Computed values

| compound | space group | method | result |
|---|---|---|---|
| AgTe3I | Pmna | at 0 K, the Pockels tensor | largest clamped Pockels coefficient r 0.00 pm/V; clamped n³r over the permittivity along the field in the best direction 0.00 pm/V; largest clamped n³r 0.00 pm/V |
| BeInGaSe<sub>4</sub> | #82 | at 0 K, r²SCAN | largest clamped Pockels coefficient r 3.34 pm/V; clamped n³r over the permittivity along the field in the best direction 5.79 pm/V; largest clamped n³r 57.2 pm/V |
| Te<sub>2</sub>SO<sub>7</sub> | #31 | at 0 K, r²SCAN+rVV10 | largest clamped Pockels coefficient r 9.31 pm/V; largest clamped n³r 70.9 pm/V; clamped n³r over the permittivity along the field in the best direction 4.54 pm/V |
| Tl<sub>3</sub>V<sub>5</sub>O<sub>14</sub> | #157 | at 0 K, r²SCAN | largest clamped Pockels coefficient r 11.61 pm/V; largest clamped n³r over the permittivity along the field 5.86 pm/V; clamped n³r in the best direction 120.8 pm/V |